Simulation summary

formula & case & theory & ¹⁷O A-tensor eigenvalue of smallest magnitude [MHz] & ¹⁷O HFC principal value Aii (second largest in magnitude) [MHz] & ¹⁷O principal hyperfine coupling constant (largest in magnitude) [MHz] & core contribution to the ¹⁷O Fermi contact term [MHz] \\
\hline
monoclinic HfO2 & point defect La(Hf), charge 0, spin 1/2, about C1 symmetry, nucleus: O with 1 O at 2.10 Å and 4 Hf at 2.19 to 2.46 Å, 2.1 Å from the atom with the most spin & HSE06 & -1.17 & -2.19 & -222 & 63.0 \\